GGA-PBEsol predicts that the (0001) face of K₃P (P6₃/mmc, no. 194) (d_slab = 19.4 Å) has an EA of 1.6 eV.
GGA-PBE predicts that the (112̄0) face of ordered Mg₀.₅Zn₀.₅O (P3m1, no. 156) (d_slab = 9.9 Å) has an EA of 3.7 eV.
WC predicts that the (1 1 0) face of zinc blende BP (d_slab = 9.6 Å) has an EA of 5.1 eV.
GGA-PBEsol gives a thin (110)-oriented layer of SrS (ca. 8 Å thick, outermost strontium exchanged for tin) an EA of 4.3 eV.
PBE+D3 gives the (1 0 0) face of PbSnOF₂ (Pmmn, no. 59) (d_slab = 15.9 Å) an EA of 3.5 eV.
GGA-PBEsol gives the (112̄0) face of InAlO₃ (R3c, no. 161) (d_slab = 10.3 Å) an EA of 4.8 eV.
HSE06@PBE predicts that the (1 1 0) face of 3C-SiC (F4̄3m, no. 216) (H-terminated 6.2 Å slab) has an EA of 2.4 eV.
GGA-PBEsol predicts that the (112̄0) face of InGaAlP₃ (P3m1, no. 156) (d_slab = 8.0 Å) has an EA of 4.0 eV.
PBE+D3(BJ) gives the (0001) face of CaMg₂Sb₂ (P3̄m1, no. 164) (d_slab = 7.5 Å) an EA of 2.5 eV.
GGA-PBEsol gives the (1 0 0) face of LiSiNO (Pca2₁, no. 29) (d_slab = 10.4 Å) an EA of 2.4 eV.
HSE06+D3(BJ) predicts that the (112̄0) face of wurtzite LiCl (d_slab = 5.9 Å) has an EA of 1.4 eV.
GGA-PBE gives the (112̄0) face of InBP₂ (R3m, no. 160) (d_slab = 3.7 Å) an EA of 4.2 eV.